First-principles data

Co2PdNi6 (C2/m), (001) surface, 7.1 Å film by LDA → total magnetic moment per atom 0.88 μB/atom
H2V2O5 (C2/m), (100) surface, 6.0 Å film by GAM → total magnetic moment per atom 0.22 μB/atom